ScAlCO (P63mc), temperature: 100 by r2SCAN meta-GGA -> κL along the highest-κ direction at 100 K (r2SCAN, BTE) 181.60 W/(m K), direction-averaged phonon thermal conductivity of the isotopically pure crystal at 100 K from the Boltzmann transport equation with r2SCAN 177.84 W/(m K), τ_4ph⁻¹/τ_tot⁻¹ for heat-carrying modes (r2SCAN-BTE, T = 100 K) 0.6 %, phonon mean free path at which the normalized cumulative κL reaches 0.5 (BTE with r2SCAN, T = 100 K) 908.7 nm, lattice thermal conductivity along the a axis at 100 K from the Boltzmann transport equation with r2SCAN 181.60 W/(m K), κL along b at 100 K (r2SCAN, phonon BTE) 181.60 W/(m K)
ScInF₆ (R3̄, rhombohedral), temperature: 100 by r2SCAN meta-GGA -> κL along the highest-κ direction at 100 K (r2SCAN, BTE) 14.83 W/(m K), direction-averaged phonon thermal conductivity of the isotopically pure crystal at 100 K from the Boltzmann transport equation with r2SCAN 11.23 W/(m K), τ_4ph⁻¹/τ_tot⁻¹ for heat-carrying modes (r2SCAN-BTE, T = 100 K) 6.6 %, phonon mean free path at which the normalized cumulative κL reaches 0.5 (BTE with r2SCAN, T = 100 K) 49.0 nm, lattice thermal conductivity along the a axis at 100 K from the Boltzmann transport equation with r2SCAN 9.43 W/(m K), κL along b at 100 K (r2SCAN, phonon BTE) 9.43 W/(m K)
delafossite LuAgO2 (R-3m), temperature: 100 by r2SCAN meta-GGA -> κL along the highest-κ direction at 100 K (r2SCAN, BTE) 74.50 W/(m K), direction-averaged phonon thermal conductivity of the isotopically pure crystal at 100 K from the Boltzmann transport equation with r2SCAN 57.37 W/(m K), τ_4ph⁻¹/τ_tot⁻¹ for heat-carrying modes (r2SCAN-BTE, T = 100 K) 22.0 %, phonon mean free path at which the normalized cumulative κL reaches 0.5 (BTE with r2SCAN, T = 100 K) 436.5 nm, lattice thermal conductivity along the a axis at 100 K from the Boltzmann transport equation with r2SCAN 46.85 W/(m K), κL along b at 100 K (r2SCAN, phonon BTE) 46.85 W/(m K)